DFT results

Q: What does r2SCAN give for Pb_Ti (site 2 of 2) in Li1 S6 Ti3 (space group P-3m1) (1 of 9 replaced)?
A: The density of states within about 0.4 eV of the Fermi energy is 0.402 states/eV per atom.

Task: estimate the LDA result for a sheet of Zr2SSe3 (space group Cm) (2 layers).
Answer: hole conductivity effective mass (directional harmonic mean) 0.165 m₀

Task: estimate the PBE result for the (001) facet of AlTaO4 (aluminum tantalate) (space group C2/m) (t_film = 12.4 Å).
Answer: surface energy σ 0.72 J/m²

Task: estimate the r2SCAN result for cubic CsSnBr3 (space group Pm-3m).
Answer: computed bandgap energy 0.69 eV